Calculated properties

gaseous GeMe, name: methylgermanium
functional: binary-encounter-Bethe (BEB) theory on G0W0 levels//ωB97X-D3(BJ)
remark: not checked against measurements
total cross section for ionization by electron impact at 50 eV: 7.83 Å²
total cross section for ionization by electron impact at 70 eV: 7.71 Å²
total cross section for ionization by electron impact at 100 eV: 7.07 Å²
total cross section for ionization by electron impact at 200 eV: 5.17 Å²
total cross section for ionization by electron impact at 500 eV: 2.85 Å²
total cross section for ionization by electron impact at 1000 eV: 1.69 Å²